Relaxed structures from a DFT study of these cases:
- a 2-atom Co cluster on β-Si3N4(10-10) with 4.5 NH2 and 4.5 NH per nm²
- a single Co adatom on β-Si3N4(10-10) with 4.5 NH2 and 4.5 NH per nm²
- a 3-atom Co cluster on β-Si3N4(10-10) with 4.5 NH2 and 4.5 NH per nm²
- a 4-atom Co cluster on β-Si3N4(10-10) with 4.5 NH2 and 4.5 NH per nm²
- a 5-atom Co cluster on β-Si3N4(10-10) with 4.5 NH2 and 4.5 NH per nm²
- a 6-atom Co cluster on β-Si3N4(10-10) with 4.5 NH2 and 4.5 NH per nm²

They can include metastable forms and reference structures, such as a clean host or a free molecule. Learned potentials proposed many of the starting structures, and made any amorphous part.

A slab (Co5H30N54Si36, net moment 9 μB), relaxed in r2SCAN+rVV10 with the first 48 atoms held:
125
Lattice="11.5584 0 0 -1.5723 11.451 0 0 0 27.6" pbc="T T F"
H 10.956 0.417 2
H 8.768 2.326 2
H 6.58 4.234 2
H 4.391 6.142 2
H 2.203 8.051 2
H 0.014 9.96 2
H 4.838 0.961 3.159
H 2.649 2.87 3.159
H 0.461 4.778 3.159
H 9.831 6.686 3.159
H 7.642 8.595 3.159
H 5.454 10.504 3.159
Si 10.872 0.317 3.477
Si 8.683 2.225 3.477
Si 6.495 4.134 3.477
Si 4.306 6.042 3.477
Si 2.118 7.951 3.477
Si -0.071 9.859 3.477
N 5.232 0.477 3.956
N 9.247 0.663 3.975
N 3.044 2.386 3.956
N 7.058 2.571 3.975
N 0.855 4.294 3.956
N 4.87 4.48 3.975
N 10.225 6.203 3.956
N 2.681 6.388 3.975
N 8.037 8.111 3.956
N 0.493 8.297 3.975
N 5.848 10.02 3.956
N 9.863 10.205 3.975
N 0.355 1.511 4.179
N 9.725 3.42 4.179
N 7.536 5.328 4.179
N 5.348 7.237 4.179
N 3.159 9.145 4.179
N 0.971 11.054 4.179
Si 1.998 1.186 4.629
Si -0.19 3.095 4.629
Si 9.18 5.004 4.629
Si 6.991 6.912 4.629
Si 4.803 8.82 4.629
Si 2.614 10.729 4.629
Si 6.138 1.516 4.997
Si 3.95 3.425 4.997
Si 1.761 5.333 4.997
Si -0.427 7.242 4.997
Si 8.943 9.15 4.997
Si 6.754 11.059 4.997
N 7.251 0.594 5.948
N 5.061 2.502 5.943
N 10.064 8.233 5.944
N 7.875 10.146 5.943
N 2.876 4.42 5.953
N 0.698 6.326 5.955
N 7.088 6.992 6.346
N 2.114 1.284 6.361
N -0.076 3.201 6.358
N 9.285 5.101 6.353
N 4.899 8.905 6.354
N 2.722 10.823 6.361
Si 3.24 0.376 7.316
Si 1.053 2.289 7.31
Si 10.418 4.201 7.307
Si 8.221 6.093 7.307
Si 6.047 8.002 7.292
Si 3.857 9.92 7.308
Si 7.385 0.728 7.674
Si 5.202 2.641 7.666
Si 3.018 4.559 7.681
Si 0.828 6.463 7.683
Si 10.175 8.352 7.671
Si 7.992 10.273 7.668
N 6.842 2.307 8.141
N 4.66 4.22 8.123
N 0.264 8.04 8.149
N 9.636 9.941 8.148
N 9.029 0.406 8.156
N 2.475 6.146 8.193
N 4.161 1.434 8.297
N 1.975 3.349 8.28
N -0.215 5.257 8.281
N 9.135 7.155 8.27
N 6.954 9.069 8.253
N 4.769 10.977 8.302
N 0.142 1.256 8.379
N 9.513 3.183 8.387
N 7.324 5.075 8.389
N 5.153 6.979 8.374
N 2.945 8.904 8.39
N 0.763 10.802 8.41
Si 10.06 1.613 8.837
Si 3.538 7.349 8.843
Si 1.308 9.214 8.845
Si -0.878 11.136 8.822
Si 7.865 3.507 8.852
Si 5.685 5.404 8.85
H 4.439 1.048 9.188
H 5.023 10.602 9.215
H 2.019 3.139 9.267
H -0.447 5.28 9.264
H 8.898 7.215 9.267
H 6.946 8.924 9.268
N 7.591 3.391 10.548
N 5.381 5.277 10.547
N 9.986 1.496 10.566
N 3.619 7.41 10.616
N 1.19 8.967 10.555
N -1.124 10.963 10.586
H -0.023 0.359 10.934
H 5.634 4.358 10.895
H 0.301 8.652 10.937
H 9.373 0.794 10.969
H 7.639 2.487 10.991
H 3.828 6.476 10.984
H 2.737 7.763 10.993
Co 9.057 9.502 11.004
H 9.912 2.361 11.081
H 5.907 5.961 11.099
Co 5.297 8.436 11.109
H -0.269 10.819 11.109
H 7.965 4.113 11.151
H 1.643 9.613 11.189
Co 9.572 7.314 11.576
Co 6.76 10.033 11.591
Co 7.519 7.967 11.792

A slab (Co5H30N54Si36, net moment 11 μB), relaxed in r2SCAN+rVV10 with the first 48 atoms held:
125
Lattice="11.5584 0 0 -1.5723 11.451 0 0 0 27.6" pbc="T T F"
H 10.956 0.417 2
H 8.768 2.326 2
H 6.58 4.234 2
H 4.391 6.142 2
H 2.203 8.051 2
H 0.014 9.96 2
H 4.838 0.961 3.159
H 2.649 2.87 3.159
H 0.461 4.778 3.159
H 9.831 6.686 3.159
H 7.642 8.595 3.159
H 5.454 10.504 3.159
Si 10.872 0.317 3.477
Si 8.683 2.225 3.477
Si 6.495 4.134 3.477
Si 4.306 6.042 3.477
Si 2.118 7.951 3.477
Si -0.071 9.859 3.477
N 5.232 0.477 3.956
N 9.247 0.663 3.975
N 3.044 2.386 3.956
N 7.058 2.571 3.975
N 0.855 4.294 3.956
N 4.87 4.48 3.975
N 10.225 6.203 3.956
N 2.681 6.388 3.975
N 8.037 8.111 3.956
N 0.493 8.297 3.975
N 5.848 10.02 3.956
N 9.863 10.205 3.975
N 0.355 1.511 4.179
N 9.725 3.42 4.179
N 7.536 5.328 4.179
N 5.348 7.237 4.179
N 3.159 9.145 4.179
N 0.971 11.054 4.179
Si 1.998 1.186 4.629
Si -0.19 3.095 4.629
Si 9.18 5.004 4.629
Si 6.991 6.912 4.629
Si 4.803 8.82 4.629
Si 2.614 10.729 4.629
Si 6.138 1.516 4.997
Si 3.95 3.425 4.997
Si 1.761 5.333 4.997
Si -0.427 7.242 4.997
Si 8.943 9.15 4.997
Si 6.754 11.059 4.997
N 5.065 2.509 5.948
N 2.872 4.411 5.942
N 0.687 6.324 5.935
N 10.059 8.226 5.937
N 7.865 10.134 5.947
N 7.256 0.599 5.951
N 2.113 1.281 6.356
N -0.071 3.196 6.364
N 9.312 5.124 6.368
N 7.093 6.999 6.357
N 4.913 8.907 6.354
N 2.726 10.818 6.358
Si 3.235 0.366 7.309
Si 1.046 2.264 7.313
Si 10.411 4.179 7.313
Si 8.217 6.087 7.312
Si 6.03 7.989 7.313
Si 3.855 9.902 7.307
Si 0.835 6.479 7.648
Si 7.388 0.735 7.68
Si 5.196 2.647 7.677
Si 3.006 4.548 7.664
Si 10.196 8.38 7.654
Si 7.995 10.266 7.673
N 6.836 2.316 8.147
N 4.632 4.226 8.148
N 2.455 6.132 8.104
N 0.291 8.063 8.089
N 9.64 9.937 8.121
N 9.027 0.388 8.164
N 4.136 1.447 8.289
N 1.931 3.364 8.298
N -0.215 5.258 8.339
N 9.18 7.135 8.304
N 6.972 9.04 8.286
N 4.766 10.974 8.285
N 0.152 1.237 8.381
N 9.51 3.137 8.356
N 7.31 5.06 8.365
N 5.135 6.975 8.396
N 2.962 8.867 8.38
N 0.754 10.796 8.38
Si 1.335 9.235 8.827
Si 10.071 1.582 8.869
Si 7.891 3.506 8.856
Si 5.689 5.396 8.874
Si 3.5 7.283 8.856
Si -0.891 11.115 8.856
H 0.359 4.676 8.953
H 4.295 1.145 9.24
H 2.149 3.027 9.226
H 8.714 7.412 9.179
H 6.938 8.899 9.288
H 4.86 10.723 9.259
Co 10.367 6.213 9.945
N 3.319 6.999 10.53
N -1.136 10.896 10.532
N 9.859 1.53 10.574
N 7.804 3.386 10.602
N 5.661 5.138 10.57
N 1.262 9.136 10.59
H 8.164 2.48 10.913
H 6.854 3.57 10.93
H 2.453 6.625 10.916
H 10.134 9.993 10.911
H 10.129 0.652 10.997
H 4.758 5.277 11.003
H 2.162 8.878 10.981
H 0.934 10.004 11
H 10.299 2.296 11.085
H 6.38 5.644 11.093
H 0.766 0.08 11.243
H 3.935 7.371 11.237
Co 9.079 4.817 11.332
Co -0.074 7.656 11.335
Co 9.284 7.096 11.806
Co -0.369 5.46 11.986

A slab (Co5H30N54Si36, net moment 9 μB), relaxed in r2SCAN+rVV10 with the first 48 atoms held:
125
Lattice="11.5584 0 0 -1.5723 11.451 0 0 0 27.6" pbc="T T F"
H 10.956 0.417 2
H 8.768 2.326 2
H 6.58 4.234 2
H 4.391 6.142 2
H 2.203 8.051 2
H 0.014 9.96 2
H 4.838 0.961 3.159
H 2.649 2.87 3.159
H 0.461 4.778 3.159
H 9.831 6.686 3.159
H 7.642 8.595 3.159
H 5.454 10.504 3.159
Si 10.872 0.317 3.477
Si 8.683 2.225 3.477
Si 6.495 4.134 3.477
Si 4.306 6.042 3.477
Si 2.118 7.951 3.477
Si -0.071 9.859 3.477
N 5.232 0.477 3.956
N 9.247 0.663 3.975
N 3.044 2.386 3.956
N 7.058 2.571 3.975
N 0.855 4.294 3.956
N 4.87 4.48 3.975
N 10.225 6.203 3.956
N 2.681 6.388 3.975
N 8.037 8.111 3.956
N 0.493 8.297 3.975
N 5.848 10.02 3.956
N 9.863 10.205 3.975
N 0.355 1.511 4.179
N 9.725 3.42 4.179
N 7.536 5.328 4.179
N 5.348 7.237 4.179
N 3.159 9.145 4.179
N 0.971 11.054 4.179
Si 1.998 1.186 4.629
Si -0.19 3.095 4.629
Si 9.18 5.004 4.629
Si 6.991 6.912 4.629
Si 4.803 8.82 4.629
Si 2.614 10.729 4.629
Si 6.138 1.516 4.997
Si 3.95 3.425 4.997
Si 1.761 5.333 4.997
Si -0.427 7.242 4.997
Si 8.943 9.15 4.997
Si 6.754 11.059 4.997
N 7.257 0.599 5.946
N 5.074 2.512 5.941
N 2.87 4.415 5.937
N 0.685 6.325 5.947
N 10.062 8.242 5.961
N 7.882 10.138 5.958
N 2.112 1.284 6.346
N 2.73 10.81 6.339
N -0.075 3.201 6.35
N 9.279 5.096 6.37
N 7.093 6.996 6.369
N 4.912 8.901 6.358
Si 3.252 0.366 7.278
Si 1.059 2.291 7.291
Si 10.422 4.187 7.308
Si 8.229 6.103 7.328
Si 6.04 8.004 7.324
Si 3.857 9.912 7.303
Si 7.375 0.717 7.677
Si 5.187 2.63 7.67
Si 2.996 4.548 7.653
Si 0.809 6.454 7.671
Si 10.197 8.386 7.695
Si 8.012 10.276 7.692
N 9.019 0.401 8.132
N 4.641 4.231 8.089
N 2.451 6.123 8.144
N 4.157 1.421 8.25
N 6.84 2.315 8.157
N 0.273 8.027 8.162
N 9.66 9.969 8.231
N 0.138 1.265 8.334
N 1.953 3.356 8.285
N -0.228 5.247 8.305
N 9.156 7.167 8.287
N 6.969 9.064 8.289
N 0.778 10.773 8.316
N 4.765 10.969 8.275
N 9.525 3.147 8.376
N 5.14 6.979 8.427
N 2.952 8.881 8.368
N 7.327 5.081 8.451
Si 10.073 1.563 8.823
Si 7.901 3.496 8.832
Si 5.668 5.383 8.846
Si 3.487 7.316 8.837
Si 1.321 9.224 8.833
Si -0.808 11.193 8.84
H 2.162 3.039 9.239
H 0.096 4.815 9.159
H 4.213 1.23 9.261
H 9.191 6.968 9.275
H 6.758 9.082 9.277
H 4.569 11.009 9.282
N 9.963 1.289 10.522
N 1.096 9.156 10.544
N 7.807 3.311 10.595
N 5.333 5.045 10.564
N 3.352 7.074 10.555
N -0.579 11.419 10.582
H 4.573 5.715 10.808
H 9.114 0.875 10.907
Co 2.532 1.356 10.93
Co 6.363 1.88 10.898
Co 4.349 3.178 10.909
H 2.495 6.653 10.884
H 0.118 0.219 11.036
H 8.667 2.914 10.962
H 0.944 8.255 10.968
H -0.2 10.56 10.993
H 7.625 4.162 11.11
H 1.758 9.701 11.096
H 10.465 1.847 11.199
H 6.068 5.255 11.23
H 3.592 7.858 11.151
Co 4.732 11.289 11.716
Co 4.493 1.169 11.939

A slab (Co5H30N54Si36, net moment 9 μB), relaxed in r2SCAN+rVV10 with the first 48 atoms held:
125
Lattice="11.5584 0 0 -1.5723 11.451 0 0 0 27.6" pbc="T T F"
H 10.956 0.417 2
H 8.768 2.326 2
H 6.58 4.234 2
H 4.391 6.142 2
H 2.203 8.051 2
H 0.014 9.96 2
H 4.838 0.961 3.159
H 2.649 2.87 3.159
H 0.461 4.778 3.159
H 9.831 6.686 3.159
H 7.642 8.595 3.159
H 5.454 10.504 3.159
Si 10.872 0.317 3.477
Si 8.683 2.225 3.477
Si 6.495 4.134 3.477
Si 4.306 6.042 3.477
Si 2.118 7.951 3.477
Si -0.071 9.859 3.477
N 5.232 0.477 3.956
N 9.247 0.663 3.975
N 3.044 2.386 3.956
N 7.058 2.571 3.975
N 0.855 4.294 3.956
N 4.87 4.48 3.975
N 10.225 6.203 3.956
N 2.681 6.388 3.975
N 8.037 8.111 3.956
N 0.493 8.297 3.975
N 5.848 10.02 3.956
N 9.863 10.205 3.975
N 0.355 1.511 4.179
N 9.725 3.42 4.179
N 7.536 5.328 4.179
N 5.348 7.237 4.179
N 3.159 9.145 4.179
N 0.971 11.054 4.179
Si 1.998 1.186 4.629
Si -0.19 3.095 4.629
Si 9.18 5.004 4.629
Si 6.991 6.912 4.629
Si 4.803 8.82 4.629
Si 2.614 10.729 4.629
Si 6.138 1.516 4.997
Si 3.95 3.425 4.997
Si 1.761 5.333 4.997
Si -0.427 7.242 4.997
Si 8.943 9.15 4.997
Si 6.754 11.059 4.997
N 7.255 0.599 5.948
N 2.882 4.413 5.943
N 0.691 6.327 5.935
N 7.873 10.144 5.95
N 5.076 2.507 5.953
N 10.056 8.236 5.952
N -0.09 3.175 6.347
N 2.102 1.276 6.353
N 9.277 5.094 6.352
N 7.096 7.006 6.364
N 4.912 8.916 6.365
N 2.725 10.829 6.362
Si 3.241 0.382 7.314
Si 1.054 2.286 7.303
Si 10.432 4.2 7.285
Si 8.237 6.107 7.312
Si 6.04 8.01 7.322
Si 3.85 9.914 7.319
Si 7.387 0.74 7.67
Si 5.197 2.647 7.683
Si 3.002 4.541 7.671
Si 0.815 6.459 7.659
Si 10.192 8.365 7.68
Si 8.008 10.278 7.676
N 9.031 0.414 8.135
N 2.463 6.135 8.111
N 0.279 8.043 8.136
N 6.85 2.323 8.171
N 4.653 4.23 8.152
N -0.224 5.26 8.248
N 9.646 9.947 8.176
N 4.159 1.442 8.298
N 1.97 3.337 8.271
N 9.149 7.162 8.308
N 6.969 9.071 8.293
N 4.777 10.985 8.277
N 0.154 1.257 8.381
N 9.528 3.172 8.365
N 7.333 5.088 8.398
N 5.143 6.992 8.426
N 2.952 8.893 8.415
N 0.77 10.81 8.395
Si 10.086 1.601 8.808
Si 7.901 3.525 8.833
Si 3.492 7.305 8.843
Si 5.693 5.405 8.86
Si 1.301 9.232 8.854
Si -0.866 11.144 8.861
H 3.794 1.6 9.231
H 9.425 6.761 9.199
H 7.18 8.731 9.22
H 1.789 3.342 9.284
H -0.188 5.067 9.262
H 4.651 10.914 9.275
N 9.954 1.565 10.568
N 7.968 3.474 10.602
N 5.602 5.187 10.568
N 3.208 7.045 10.588
N 1.153 9.033 10.56
N -1.068 11.109 10.583
H 10.679 0.922 10.912
H 9.075 1.175 10.9
Co 10.092 3.63 10.931
H 4.743 4.779 10.943
H 2.654 7.841 10.935
H 0.535 8.315 10.927
H 7.646 2.596 11
H 7.302 4.164 10.951
Co 1.941 5.446 11
H -1.106 10.198 11.018
H 1.158 0.246 11.096
H 4.052 6.966 11.142
H 5.977 5.889 11.193
H 1.242 9.818 11.185
Co 0.778 3.561 11.532
Co -0.315 5.529 11.555
Co 2.955 3.402 11.801

A slab (Co5H30N54Si36, net moment 11 μB), relaxed in r2SCAN+rVV10 with the first 48 atoms held:
125
Lattice="11.5584 0 0 -1.5723 11.451 0 0 0 27.6" pbc="T T F"
H 10.956 0.417 2
H 8.768 2.326 2
H 6.58 4.234 2
H 4.391 6.142 2
H 2.203 8.051 2
H 0.014 9.96 2
H 4.838 0.961 3.159
H 2.649 2.87 3.159
H 0.461 4.778 3.159
H 9.831 6.686 3.159
H 7.642 8.595 3.159
H 5.454 10.504 3.159
Si 10.872 0.317 3.477
Si 8.683 2.225 3.477
Si 6.495 4.134 3.477
Si 4.306 6.042 3.477
Si 2.118 7.951 3.477
Si -0.071 9.859 3.477
N 5.232 0.477 3.956
N 9.247 0.663 3.975
N 3.044 2.386 3.956
N 7.058 2.571 3.975
N 0.855 4.294 3.956
N 4.87 4.48 3.975
N 10.225 6.203 3.956
N 2.681 6.388 3.975
N 8.037 8.111 3.956
N 0.493 8.297 3.975
N 5.848 10.02 3.956
N 9.863 10.205 3.975
N 0.355 1.511 4.179
N 9.725 3.42 4.179
N 7.536 5.328 4.179
N 5.348 7.237 4.179
N 3.159 9.145 4.179
N 0.971 11.054 4.179
Si 1.998 1.186 4.629
Si -0.19 3.095 4.629
Si 9.18 5.004 4.629
Si 6.991 6.912 4.629
Si 4.803 8.82 4.629
Si 2.614 10.729 4.629
Si 6.138 1.516 4.997
Si 3.95 3.425 4.997
Si 1.761 5.333 4.997
Si -0.427 7.242 4.997
Si 8.943 9.15 4.997
Si 6.754 11.059 4.997
N 7.249 0.591 5.948
N 2.876 4.417 5.949
N 0.683 6.318 5.944
N 10.057 8.235 5.938
N 7.872 10.136 5.94
N 5.067 2.507 5.95
N 2.111 1.277 6.357
N -0.073 3.194 6.354
N 9.299 5.105 6.362
N 7.12 7.03 6.365
N 4.903 8.906 6.356
N 2.727 10.819 6.353
Si 3.241 0.362 7.306
Si 1.047 2.278 7.306
Si 10.415 4.173 7.311
Si 8.219 6.085 7.309
Si 6.027 7.996 7.311
Si 3.841 9.899 7.311
Si 7.378 0.723 7.674
Si 5.199 2.644 7.679
Si 3.007 4.556 7.678
Si 0.815 6.457 7.666
Si 10.198 8.385 7.655
Si 8.004 10.284 7.661
N 9.02 0.391 8.127
N 0.26 8.036 8.112
N 9.658 9.969 8.107
N 6.837 2.296 8.162
N 4.645 4.223 8.15
N 2.442 6.133 8.154
N 4.146 1.437 8.287
N 1.946 3.356 8.289
N -0.26 5.272 8.297
N 9.149 7.161 8.339
N 6.992 9.037 8.3
N 4.78 10.95 8.286
N 0.134 1.255 8.37
N 9.52 3.147 8.379
N 7.317 5.045 8.352
N 5.121 6.967 8.363
N 2.943 8.884 8.391
N 0.775 10.777 8.373
Si -0.85 11.15 8.818
Si 10.048 1.573 8.851
Si 7.88 3.491 8.865
Si 5.701 5.414 8.856
H 9.727 6.575 8.946
Si 3.501 7.307 8.87
Si 1.308 9.192 8.852
H 2.109 3.049 9.237
H -0.052 4.942 9.23
H 6.573 9.269 9.215
H 4.269 1.167 9.253
H 4.783 10.781 9.284
Co 8.116 7.995 9.997
N 9.81 1.363 10.529
N 1.128 8.912 10.527
N 7.668 3.442 10.57
N 5.603 5.283 10.603
N 3.478 7.066 10.571
N -0.901 11.089 10.586
H 9.537 0.456 10.913
H 5.939 4.366 10.907
H 4.649 5.481 10.914
H 0.258 8.538 10.913
H 0.32 0.504 10.981
H 7.967 2.575 10.997
H 2.575 7.224 10.998
H 0.005 10.856 10.981
H 8.09 4.231 11.063
H 4.193 7.596 11.072
H 10.141 2.004 11.234
H 1.73 9.306 11.233
Co 9.371 9.62 11.321
Co 6.846 6.722 11.35
Co 7.175 9.092 11.747
Co 9.117 7.418 11.917

A slab (Co5H30N54Si36, net moment 11 μB), relaxed in r2SCAN+rVV10 with the first 48 atoms held:
125
Lattice="11.5584 0 0 -1.5723 11.451 0 0 0 27.6" pbc="T T F"
H 10.956 0.417 2
H 8.768 2.326 2
H 6.58 4.234 2
H 4.391 6.142 2
H 2.203 8.051 2
H 0.014 9.96 2
H 4.838 0.961 3.159
H 2.649 2.87 3.159
H 0.461 4.778 3.159
H 9.831 6.686 3.159
H 7.642 8.595 3.159
H 5.454 10.504 3.159
Si 10.872 0.317 3.477
Si 8.683 2.225 3.477
Si 6.495 4.134 3.477
Si 4.306 6.042 3.477
Si 2.118 7.951 3.477
Si -0.071 9.859 3.477
N 5.232 0.477 3.956
N 9.247 0.663 3.975
N 3.044 2.386 3.956
N 7.058 2.571 3.975
N 0.855 4.294 3.956
N 4.87 4.48 3.975
N 10.225 6.203 3.956
N 2.681 6.388 3.975
N 8.037 8.111 3.956
N 0.493 8.297 3.975
N 5.848 10.02 3.956
N 9.863 10.205 3.975
N 0.355 1.511 4.179
N 9.725 3.42 4.179
N 7.536 5.328 4.179
N 5.348 7.237 4.179
N 3.159 9.145 4.179
N 0.971 11.054 4.179
Si 1.998 1.186 4.629
Si -0.19 3.095 4.629
Si 9.18 5.004 4.629
Si 6.991 6.912 4.629
Si 4.803 8.82 4.629
Si 2.614 10.729 4.629
Si 6.138 1.516 4.997
Si 3.95 3.425 4.997
Si 1.761 5.333 4.997
Si -0.427 7.242 4.997
Si 8.943 9.15 4.997
Si 6.754 11.059 4.997
N 7.249 0.593 5.943
N 5.064 2.509 5.937
N 2.879 4.41 5.94
N 0.683 6.317 5.947
N 7.87 10.143 5.95
N 10.06 8.233 5.952
N 2.129 1.305 6.365
N -0.089 3.182 6.355
N 9.29 5.091 6.354
N 7.103 7 6.358
N 4.92 8.916 6.355
N 2.735 10.829 6.361
Si 3.23 0.361 7.309
Si 1.036 2.271 7.308
Si 10.407 4.173 7.312
Si 8.232 6.086 7.308
Si 6.04 8.001 7.308
Si 3.851 9.899 7.312
Si 7.383 0.73 7.665
Si 5.21 2.658 7.652
Si 3.011 4.56 7.66
Si 0.813 6.45 7.673
Si 10.193 8.369 7.682
Si 8.001 10.281 7.679
N 6.83 2.312 8.107
N 4.666 4.242 8.102
N 2.456 6.119 8.122
N 9.01 0.407 8.155
N 0.273 8.022 8.164
N 9.639 9.948 8.156
N 4.157 1.437 8.333
N 1.994 3.315 8.299
N -0.213 5.226 8.286
N 9.139 7.16 8.289
N 6.942 9.079 8.29
N 4.737 10.996 8.296
N 0.13 1.243 8.359
N 9.512 3.159 8.395
N 7.339 5.051 8.38
N 5.13 6.978 8.377
N 2.957 8.873 8.382
N 0.756 10.772 8.35
Si 5.713 5.42 8.828
Si -0.859 11.143 8.848
Si 10.069 1.581 8.871
Si 7.876 3.465 8.852
Si 3.484 7.299 8.852
Si 1.317 9.218 8.868
H 4.716 0.864 8.968
H 1.561 3.564 9.201
H 9.285 6.869 9.245
H 7.121 8.762 9.233
H 4.943 10.667 9.23
H -0.211 5.056 9.285
Co 3.191 2.389 9.986
N 7.694 3.173 10.526
N 3.234 7.086 10.529
N 10.047 1.336 10.571
N 5.665 5.36 10.603
N 1.103 9.171 10.572
N -0.931 11.043 10.595
H 6.806 2.833 10.897
H 2.996 6.163 10.897
H -0.586 10.131 10.909
H 9.675 11.239 10.915
H 9.139 1.475 10.995
H 6.58 5.137 10.983
H 5.334 6.24 10.985
H 1.387 8.297 10.996
H 10.747 1.88 11.081
H 1.541 9.947 11.072
H 8.293 3.566 11.236
Co 4.36 3.886 11.234
H 3.571 7.72 11.238
Co 1.847 0.996 11.493
Co 2.076 3.266 11.763
Co 4.02 1.583 11.919

A slab (Co5H30N54Si36, net moment 9 μB), relaxed in r2SCAN+rVV10 with the first 48 atoms held:
125
Lattice="11.5584 0 0 -1.5723 11.451 0 0 0 27.6" pbc="T T F"
H 10.956 0.417 2
H 8.768 2.326 2
H 6.58 4.234 2
H 4.391 6.142 2
H 2.203 8.051 2
H 0.014 9.96 2
H 4.838 0.961 3.159
H 2.649 2.87 3.159
H 0.461 4.778 3.159
H 9.831 6.686 3.159
H 7.642 8.595 3.159
H 5.454 10.504 3.159
Si 10.872 0.317 3.477
Si 8.683 2.225 3.477
Si 6.495 4.134 3.477
Si 4.306 6.042 3.477
Si 2.118 7.951 3.477
Si -0.071 9.859 3.477
N 5.232 0.477 3.956
N 9.247 0.663 3.975
N 3.044 2.386 3.956
N 7.058 2.571 3.975
N 0.855 4.294 3.956
N 4.87 4.48 3.975
N 10.225 6.203 3.956
N 2.681 6.388 3.975
N 8.037 8.111 3.956
N 0.493 8.297 3.975
N 5.848 10.02 3.956
N 9.863 10.205 3.975
N 0.355 1.511 4.179
N 9.725 3.42 4.179
N 7.536 5.328 4.179
N 5.348 7.237 4.179
N 3.159 9.145 4.179
N 0.971 11.054 4.179
Si 1.998 1.186 4.629
Si -0.19 3.095 4.629
Si 9.18 5.004 4.629
Si 6.991 6.912 4.629
Si 4.803 8.82 4.629
Si 2.614 10.729 4.629
Si 6.138 1.516 4.997
Si 3.95 3.425 4.997
Si 1.761 5.333 4.997
Si -0.427 7.242 4.997
Si 8.943 9.15 4.997
Si 6.754 11.059 4.997
N 7.253 0.598 5.948
N 5.063 2.505 5.945
N 2.883 4.407 5.929
N 0.679 6.319 5.927
N 10.055 8.229 5.951
N 7.871 10.142 5.955
N 2.125 1.29 6.36
N -0.044 3.232 6.367
N 9.303 5.116 6.36
N 7.077 6.993 6.359
N 4.895 8.892 6.355
N 2.724 10.8 6.362
Si 3.235 0.347 7.303
Si 1.05 2.279 7.307
Si 10.423 4.19 7.311
Si 8.211 6.085 7.302
Si 5.99 7.967 7.328
Si 3.826 9.851 7.331
Si 3.044 4.573 7.644
Si 0.834 6.493 7.638
Si 7.365 0.704 7.673
Si 5.191 2.63 7.667
Si 10.171 8.37 7.676
Si 7.978 10.261 7.686
N 2.471 6.146 8.002
N 0.254 8.048 8.135
N 8.997 0.389 8.181
N 6.813 2.28 8.151
N 4.665 4.208 8.154
N 9.615 9.935 8.18
N 0.138 1.235 8.339
N 4.119 1.44 8.305
N 9.506 3.146 8.344
N 1.983 3.347 8.322
N -0.208 5.26 8.335
N 9.158 7.125 8.301
N 6.941 9.043 8.283
N 4.736 10.961 8.292
N 7.33 5.042 8.366
N 5.117 6.977 8.431
N 2.962 8.855 8.445
N 0.759 10.776 8.367
Si 10.075 1.578 8.837
Si 7.872 3.467 8.815
Si 1.34 9.205 8.841
Si -0.866 11.121 8.842
Si 5.699 5.433 8.861
H 2.526 2.768 8.961
H 10.701 5.715 8.973
Si 3.431 7.211 9.125
H 4.447 1.011 9.16
H 8.786 7.282 9.228
H 4.925 10.629 9.228
H 6.848 8.932 9.284
Co 1.423 4.897 9.742
N 10.064 1.353 10.549
N 7.693 3.253 10.521
Co 3.673 5.006 10.649
N 5.644 5.26 10.601
N 1.135 9.045 10.585
N -0.9 10.937 10.563
Co 1.411 7.098 10.736
H 7.214 2.44 10.874
H 0.256 9.471 10.902
H 9.737 11.153 10.933
H 1.322 0.11 11.033
H 9.16 1.389 10.992
H 6.28 4.545 10.951
H 10.7 1.96 11.058
H 5.766 6.142 11.121
H 1.899 9.444 11.122
H 8.395 3.583 11.166
Co 3.47 7.024 11.452
H 5.219 8.815 11.843
Co 1.837 5.227 11.945
N 4.982 7.879 12.154
H 5.12 7.869 13.16
